DFT results

## cubic CoBa2SeO6 in #225
DFT-r2SCAN results
optical reflectance for 589 nm light: 15.47 %
index of refraction at 589 nm: 2.240
optical extinction coefficient at a wavelength of 589 nm: 0.320
index of refraction at 193 nm: 2.373
optical extinction coefficient at a wavelength of 193 nm: 0.781

## P2S3 in Pnma
CAM-B3LYP results
remark: doubtful
optical reflectance for 589 nm light: 25.67 %
index of refraction at 589 nm: 3.054
optical extinction coefficient at a wavelength of 589 nm: 0.000

## RbCuInF6 in P312
DFT-PBEsol results
optical reflectance for 589 nm light: 4.535 %
index of refraction at 589 nm: 1.541
optical extinction coefficient at a wavelength of 589 nm: 0.000
index of refraction at 193 nm: 1.669
optical extinction coefficient at a wavelength of 193 nm: 0.231

## epsilon-iron monosilicide, -4.5% biaxial strain in the (110) plane, other dimensions held
DFT-PBEsol results
optical reflectance for 589 nm light: 46.29 %
index of refraction at 589 nm: 3.702
optical extinction coefficient at a wavelength of 589 nm: 2.337
index of refraction at 193 nm: 3.025
optical extinction coefficient at a wavelength of 193 nm: 2.267

## TiP-type HfAs in #194, +3% biaxial strain in the (0001) plane
SCAN results
optical reflectance for 589 nm light: 47.92 %
index of refraction at 589 nm: 2.754
optical extinction coefficient at a wavelength of 589 nm: 2.657
index of refraction at 193 nm: 1.810
optical extinction coefficient at a wavelength of 193 nm: 2.364

## chalcopyrite AgInSe2 in I-42d, +1.6% uniaxial strain along [001]
DFT-PBEsol results
optical reflectance for 589 nm light: 32.18 %
index of refraction at 589 nm: 2.994
optical extinction coefficient at a wavelength of 589 nm: 1.306
index of refraction at 193 nm: 1.680
optical extinction coefficient at a wavelength of 193 nm: 1.943
measured: unstrained AgInSe2 (chalcopyrite, I-42d): refractive index 2.62 (at 10600 nm)

## TaMnNi5Rh in Pmmm, -0.8% uniaxial strain along [010]
DFT-r2SCAN results
optical reflectance for 589 nm light: 63.30 %
index of refraction at 589 nm: 4.659
optical extinction coefficient at a wavelength of 589 nm: 4.331
index of refraction at 193 nm: 1.151
optical extinction coefficient at a wavelength of 193 nm: 2.217

## YO2 in I41/amd
DFT-r2SCAN results
optical reflectance for 589 nm light: 48.81 %
index of refraction at 589 nm: 0.637
optical extinction coefficient at a wavelength of 589 nm: 1.517
index of refraction at 193 nm: 1.924
optical extinction coefficient at a wavelength of 193 nm: 0.032

## rhombohedral FeCaSb2O6 in #146
LAK results
optical reflectance for 589 nm light: 11.74 %
index of refraction at 589 nm: 2.012
optical extinction coefficient at a wavelength of 589 nm: 0.216
index of refraction at 193 nm: 2.043
optical extinction coefficient at a wavelength of 193 nm: 0.822

## monoclinic ordered Ba2AlGeAs0.5P0.5 in #6
r²SCANh results
remark: doubtful
optical reflectance for 589 nm light: 32.89 %
index of refraction at 589 nm: 3.385
optical extinction coefficient at a wavelength of 589 nm: 0.973
index of refraction at 193 nm: 1.411

## Nb2Mo5 in R-3m
DFT (LDA) results
optical reflectance for 589 nm light: 61.52 %
index of refraction at 589 nm: 3.991
optical extinction coefficient at a wavelength of 589 nm: 4.072
index of refraction at 193 nm: 0.785
optical extinction coefficient at a wavelength of 193 nm: 3.026

## orthorhombic tantalum disilicide in #62, on the lattice of MoSi2
DFT-r2SCAN results
optical reflectance for 589 nm light: 37.77 %
index of refraction at 589 nm: 3.263
optical extinction coefficient at a wavelength of 589 nm: 1.674
index of refraction at 193 nm: 2.668
optical extinction coefficient at a wavelength of 193 nm: 3.354
measured: unstrained TaSi2 (P6222): refractive index 3.607

## CoNi3Ge2 in P4mm, on the lattice of PtNi3Ge2
DFT-r2SCAN results
remark: doubtful: the cells may be in different spin or electronic states, so their differences needn't come from the stated change
optical reflectance for 589 nm light: 58.09 %
index of refraction at 589 nm: 3.074
optical extinction coefficient at a wavelength of 589 nm: 3.569
index of refraction at 193 nm: 1.344
optical extinction coefficient at a wavelength of 193 nm: 1.922

## Sr4TaVN2O6 in Amm2
DD-PBE0 results
optical reflectance for 589 nm light: 17.23 %
index of refraction at 589 nm: 2.419
optical extinction coefficient at a wavelength of 589 nm: 0.000
index of refraction at 193 nm: 2.317
optical extinction coefficient at a wavelength of 193 nm: 0.832

## tetragonal K2CuAuI6 (potassium copper gold iodide) in #139
AM05 results
remark: doubtful: the result may have an error that comes from the set-up or the analysis
optical reflectance for 589 nm light: 12.72 %

## CuAu-type copper gallium telluride
DFT-PBEsol results
optical reflectance for 589 nm light: 33.16 %
index of refraction at 589 nm: 3.431
optical extinction coefficient at a wavelength of 589 nm: 0.948
index of refraction at 193 nm: 1.427
optical extinction coefficient at a wavelength of 193 nm: 2.403
measured: CuGaTe2 (I-42d): refractive index 2.83 (at 2480 nm)

## TiCoSi in Pnma, -1% uniaxial strain along [100]
DFT-r2SCAN results
optical reflectance for 589 nm light: 55.47 %
index of refraction at 589 nm: 3.687
optical extinction coefficient at a wavelength of 589 nm: 3.340
index of refraction at 193 nm: 1.700
optical extinction coefficient at a wavelength of 193 nm: 1.879

## Cr4Mo3 in C2/m
MS2 results
optical reflectance for 589 nm light: 63.37 %
index of refraction at 589 nm: 4.085
optical extinction coefficient at a wavelength of 589 nm: 4.331
index of refraction at 193 nm: 0.747
optical extinction coefficient at a wavelength of 193 nm: 2.940

## cubic Y4P3Bi in #221, at 2 GPa
DFT-PBEsol results
optical reflectance for 589 nm light: 37.79 %
index of refraction at 589 nm: 3.109
optical extinction coefficient at a wavelength of 589 nm: 1.763
index of refraction at 193 nm: 1.667
optical extinction coefficient at a wavelength of 193 nm: 2.163

## orthorhombic intermetallic TiPt3 in #59, on the lattice of TiNi3
DFT-r2SCAN results
optical reflectance for 589 nm light: 53.00 %
optical extinction coefficient at a wavelength of 589 nm: 2.830

## rhombohedral vanadium sesquioxide
r²SCAN+rVV10 results
optical reflectance for 589 nm light: 12.64 %
index of refraction at 589 nm: 1.792
optical extinction coefficient at a wavelength of 589 nm: 0.640
index of refraction at 193 nm: 2.678
optical extinction coefficient at a wavelength of 193 nm: 1.039

## orthorhombic tin monosulfide in #38
rev-vdW-DF2 results
optical reflectance for 589 nm light: 50.24 %
index of refraction at 589 nm: 4.789
optical extinction coefficient at a wavelength of 589 nm: 2.232
index of refraction at 193 nm: 1.095
optical extinction coefficient at a wavelength of 193 nm: 1.956
measured: SnS (orthorhombic): refractive index 3.6 (single crystal, infrared, extrapolated to zero wavelength, excluding lattice and free-carrier parts, infrared reflection)

## orthorhombic Ti2VMoS8 (titanium vanadium molybdenum sulfide) in #25
DFT (LDA) results
optical reflectance for 589 nm light: 35.76 %
index of refraction at 589 nm: 3.559
index of refraction at 193 nm: 1.239
optical extinction coefficient at a wavelength of 193 nm: 1.723

## tetragonal intermetallic Sc5IrIn4 in #123
SCAN+rVV10 results
optical reflectance for 589 nm light: 51.13 %
index of refraction at 589 nm: 3.337
optical extinction coefficient at a wavelength of 589 nm: 2.916
index of refraction at 193 nm: 0.805
optical extinction coefficient at a wavelength of 193 nm: 2.347

## ZrCoPtAl in F-43m, on the lattice of TiCoPtAl
DFT-r2SCAN results
optical reflectance for 589 nm light: 46.49 %
index of refraction at 589 nm: 4.558
optical extinction coefficient at a wavelength of 589 nm: 1.784
index of refraction at 193 nm: 2.032
optical extinction coefficient at a wavelength of 193 nm: 2.075

## tetragonal intermetallic Ta2Cu3 in #129
SCAN results
optical reflectance for 589 nm light: 56.46 %
index of refraction at 589 nm: 2.127
optical extinction coefficient at a wavelength of 589 nm: 3.124
index of refraction at 193 nm: 1.453
optical extinction coefficient at a wavelength of 193 nm: 2.348

## tetragonal intermetallic Hf2VIn in #123, +0.5% biaxial strain in the (001) plane
DFT (LDA) results
optical reflectance for 589 nm light: 52.93 %
index of refraction at 589 nm: 4.328
optical extinction coefficient at a wavelength of 589 nm: 2.897
index of refraction at 193 nm: 1.175
optical extinction coefficient at a wavelength of 193 nm: 2.050

## orthorhombic intermetallic Pt5Cd in #65
DFT (LDA) results
optical reflectance for 589 nm light: 71.23 %
index of refraction at 589 nm: 2.264
optical extinction coefficient at a wavelength of 589 nm: 4.563
index of refraction at 193 nm: 1.825
optical extinction coefficient at a wavelength of 193 nm: 1.643

## tetragonal BeAu2F4 (beryllium gold fluoride) in #121
DFT-r2SCAN results
optical reflectance for 589 nm light: 11.98 %
index of refraction at 589 nm: 2.035
optical extinction coefficient at a wavelength of 589 nm: 0.191
index of refraction at 193 nm: 1.609
optical extinction coefficient at a wavelength of 193 nm: 0.593

## trigonal WTi2S6 (tungsten titanium sulfide) in #162
DFT-PBEsol results
optical reflectance for 589 nm light: 50.33 %
index of refraction at 589 nm: 3.030
optical extinction coefficient at a wavelength of 589 nm: 2.857
index of refraction at 193 nm: 1.704
optical extinction coefficient at a wavelength of 193 nm: 1.668

## InGaB2As4 in Cm, at 10 GPa
DFT-PBEsol results
optical reflectance for 589 nm light: 38.63 %
index of refraction at 589 nm: 4.236
optical extinction coefficient at a wavelength of 589 nm: 0.439
index of refraction at 193 nm: 1.488
optical extinction coefficient at a wavelength of 193 nm: 2.989

## CePtSi in I41md
DFT-PBEsol results
optical reflectance for 589 nm light: 55.76 %
index of refraction at 589 nm: 2.387
optical extinction coefficient at a wavelength of 589 nm: 3.180
index of refraction at 193 nm: 1.539
optical extinction coefficient at a wavelength of 193 nm: 1.905